Compound  Symmetry  Case  Functional  Average DOS within approximately ±0.2 eV of the Fermi level [states/eV per atom]
CaPdAgSi2  I-4m2  (100)-oriented surface, 10.5 Å film  r²SCAN+D3(BJ)  0.486